Calculated properties

orthorhombic Ni7Ge4 (Imm2); r2SCAN; energy of formation: -0.2 eV/atom
hexagonal Li3As (P63/mmc); PBEsol; energy of formation: -0.7 eV/atom; vs observed: formation enthalpy -340 kJ/mol
MnNi6Zn (P4/mmm); r2SCAN; energy of formation: -0.2 eV/atom
ScGeTe3 (R-3); r²SCAN+rVV10; energy of formation: -0.8 eV/atom
cubic HoTl3 (Pm-3m), NM calculation; r2SCAN; energy of formation: -0.3 eV/atom
orthorhombic Na2AgIn3 (Fmm2), NM calculation; r²SCAN+rVV10; energy of formation: -0.2 eV/atom
orthorhombic Mo3Rh4 (Immm); r2SCAN; energy of formation: -0.2 eV/atom
La4ThN5 (I4/m); r2SCAN; energy of formation: -1.6 eV/atom
tetragonal Ba2YTaO6 (I4/m); HSE06; energy of formation: -3.3 eV/atom
monoclinic Hf15ReO32 (Cm); r2SCAN; energy of formation: -3.5 eV/atom
MnCd4In8Sn3As16 (I-4m2); r²SCAN+rVV10; energy of formation: -0.2 eV/atom
Ba2LuSbO6 (Fm-3m); r2SCAN; energy of formation: -3.0 eV/atom
orthorhombic ordered Ga0.75Al0.25N (Pmn21); HSE06; energy of formation: -0.8 eV/atom
cubic Cs16Ag8Sc7AlBr48 (Fm-3m); HSEsol; energy of formation: -1.7 eV/atom
triclinic MnAlCl6 (P1); r²SCAN+rVV10; energy of formation: -1.6 eV/atom
tetragonal Sc4AsS3 (I4/mmm); r2SCAN; energy of formation: -2.0 eV/atom
Cu2MgGeSe4 (Pmn21); r2SCAN; energy of formation: -0.6 eV/atom
orthorhombic NdOSe (Cmce); r²SCAN+D4; energy of formation: -2.8 eV/atom
monoclinic Ag2In2Te3S (C2); HSE06+D3; energy of formation: -0.3 eV/atom
orthorhombic SrCu3Si2 (Cmcm); r2SCAN; energy of formation: -0.3 eV/atom
tetragonal Hg4Te2SeS (I-42m); r²SCAN+rVV10; energy of formation: -0.2 eV/atom
monoclinic As2TeSe6 (C2/m); vdW-DF3-opt2; energy of formation: 0.0 eV/atom
cubic MgTi8Sn7F48 (Fm-3m); PBE0; energy of formation: -3.2 eV/atom
gamma-FeSi2; r2SCAN; energy of formation: -0.1 eV/atom; vs observed: FeSi2 (Cmce): formation enthalpy -18.6 kcal/mol (298 K)
orthorhombic SmAlO3; r2SCAN; energy of formation: -3.6 eV/atom; vs observed: formation enthalpy -1790 kJ/mol (perovskite, 298 K)
tetragonal AcHgBi2 (P4/nmm); r²SCAN+rVV10; energy of formation: -0.6 eV/atom
orthorhombic TaIrSi (Pnma); r²SCAN+rVV10; energy of formation: -0.9 eV/atom
AlAsO4 (I-4); r²SCAN+rVV10; energy of formation: -2.2 eV/atom; vs observed: AlAsO4 (P3121): formation enthalpy -1431.1 kJ/mol (298.15 K)
triclinic ordered Hf0.875Zr0.125O2 (P-1); r²SCAN+rVV10; energy of formation: -3.9 eV/atom
rhombohedral Na2CaSi4 (R-3m); r2SCAN; energy of formation: -0.2 eV/atom
betaII-Li2FeSiO4; HSE06; energy of formation: -2.4 eV/atom
hexagonal Co4Ni3 (P63/m); r2SCAN; energy of formation: 0.0 eV/atom